When the reaction Mo(N(CH3)2)(NH2)* + H* → Mo(NH2)* + HN(CH3)2* on Mo/N-terminated β-Mo2N(001) is calculated with harmonic transition-state theory on r2SCAN+rVV10//rev-vdW-DF2 (remark: the same calculation in rev-vdW-DF2 missed its lab check on barriers; the saddle is only one stage's, and another may be higher; DFT didn't follow the whole path), the base-10 logarithm of the per-site forward rate constant in s⁻¹ at 200 °C and unit coverages is -5.4, the base-10 logarithm of the per-site forward rate constant in s⁻¹ at 300 °C and unit coverages is -2.1, the base-10 logarithm of the per-site forward rate constant in s⁻¹ at 400 °C and unit coverages is 0.3 and the log10 k$_b$ (s⁻¹ per site, unit coverages) at 300 °C is 8.2. When the gas-phase dissociation NbO(NH2)2⁺ → Nb(NH2)2 + O⁺ is calculated with ωB97M-V//ωB97X-D3(BJ) (remark: not checked against measurements), the dissociation energy D_0 is 14.48 eV. We ran DFT-r2SCAN on amorphous Al$_2$SiO$_5$ with one added Mg atom (in the 0 charge state, mean over the most stable site of each cell) (remark: a learned potential made the glass) and found that its Bader charge of Mg is 1.76 e and its total magnetic moment is 0 μ_B. We ran r2SCAN+rVV10 on the reaction Si-O + HF → Si-F + H-O of one molecule with one Si-O bond in borophosphosilicate glass (BPSG) with 3 B and 2 P atoms per 14 Si atoms (Si$_{28}$B$_6$P$_4$O$_{75}$ cell) (one 1.62 Å bond taken as typical, in a 143° Si–O–Si linkage with 4 O on the attacked Si and 2 Si on the leaving-group O, on reaching the transition state) (remark: the glass is a bond-switching model; the highest of 2 saddles) and found that its net atomic charge on the attacked Si (Bader) is 3.28 e, its Bader charge on the leaving O atom is -1.56 e, its Bader charge on the F atom of the molecule is -0.81 e and its atoms-in-molecules (AIM) net charge of the transferred hydrogen is 0.69 e. When polar orthorhombic (Pca21) ZrO2 with Sc on 6.25% of the cation sites and compensating vacancies on 1.56% of the O sites ((111) film at +1% biaxial strain, one quasi-random Zr30Sc2O63 cell, uniform polarization reversal with the polar and spacer layers swapping roles) is calculated with HSE06 on r2SCAN+rVV10 geometries (remark: not checked against measurements), the ferroelectric switching barrier is 28.3 meV per formula unit. We ran DFT-HSE06 on the carbon–vacancy pair (C$_\text{Si}$–V$_\text{Si}$) in diamond cubic Si (charge -1, spin 1/2, about Cs symmetry, nucleus: Si with 3 Si at 2.37 to 2.49 Å, 3.66 Å from the atom with the most spin, mean of 2 alike) (remark: the isotropic part lacks core polarization) and found that its Fermi-contact hyperfine coupling a for silicon-29 is -31.8 MHz and its anisotropic ²⁹Si hyperfine constant b (A∥ = a + 2b) is -2.01 MHz. We ran ωB97M-V/C-PCM//B3LYP-D4 on the aqueous cleavage of the Si-O bond of SiF3-OSi(CH3)3 (a cluster model of a silylated oxide or low-k film) by acid hydrolysis with H3O⁺ (3 additional explicit water molecules, 1 M etchant, associative mechanism) (remark: this method missed its lab check; the change with temperature is unreliable) and found that its log10(k$_{Eyring}$/s⁻¹) per bond at 80 °C with 1 mol/L etchant is -2.7 and its log10(k$_{Eyring}$/s⁻¹) per bond at 160 °C with 1 mol/L etchant is -2.0. We ran DFT-PBEsol on cation-codoped polar orthorhombic Hf$_{0.5}$Zr$_{0.5}$O$_2$ containing Ga (9.38% of cation sites) and V (9.38% of cation sites) (zero stress, one Hf$_{13}$Zr$_{13}$Ga$_3$V$_3$O$_{64}$ special quasirandom structure (SQS)) (remark: not checked against measurements) and found that its a lattice parameter is 5.279 Å, its lattice parameter b is 4.985 Å and its unit-cell edge c is 5.030 Å. When the initial uptake of Mo(CO)6 after the inhibitor thiophene (100 Pa; a layer with a one-molecule gap in each cell wherever it stays) on bare W(110) versus amorphous Si$_3$N$_4$ with 4.3 NH$_2$ and 4.3 NH per nm² (P$_{prec}$ = 10 Pa) is calculated with transition-state theory on rev-vdW-DF2//r2SCAN+rVV10 (no better than guessing on published processes) (remark: this method missed its lab check on sticking probabilities; first steps on ideal surfaces, not a film's selectivity; one patch of a glass that a learned potential made; the slab has a lower form; this approach missed its lab check on selectivity; uptake on W(110) may be too high), the base-10 logarithm of the uptake rate on W(110) relative to Si$_3$N$_4$ at 150 °C is 13.2, the base-10 logarithm of the uptake rate on W(110) relative to Si$_3$N$_4$ at 250 °C is 11.5 and the base-10 logarithm of the uptake rate on W(110) relative to Si$_3$N$_4$ at 350 °C is 10.3. We ran r2SCAN + spin-orbit coupling on L12 TaRh$_3$ in Pm$\bar{3}$m (at the r2SCAN equilibrium geometry) and found that its Sharvin conductance per unit area through the (001) plane is 0.755 ×10¹⁵ S/m², its Sharvin conductance per unit area through the (110) plane is 0.726 ×10¹⁵ S/m² and its Sharvin conductance per unit area through the (111) plane is 0.740 ×10¹⁵ S/m². When one Mo atom on free-standing monolayer 1H-MoS$_2$ with one S vacancy in the top face, under 6% biaxial tensile strain is calculated with rev-vdW-DF2 on r2SCAN+rVV10 geometries (remark: the same calculation in r2SCAN+rVV10 missed its lab check), the binding strength at the deepest site, measured from the isolated atom (positive if bound) is 5.77 eV, the E$_{TS}$ (through-sheet penetration, free atom = 0) is -4.63 eV, the lowest-energy-site energy with respect to an adatom on the pristine monolayer is -3.53 eV and the energy of the penetration transition state referenced to the adatom on the pristine sheet is -2.38 eV. We ran RPBE//rev-vdW-DF2 on the surface reaction Ru(TMM)(CO)$_2$(ads) → Ru(CO)$_2$(ads) + TMM(ads) on Ru(0001) (tmm: trimethylenemethane) (remark: the saddle has no imaginary mode on a rigid slab) and found that its E$_a$ from the adsorbed reactant is 0.90 eV.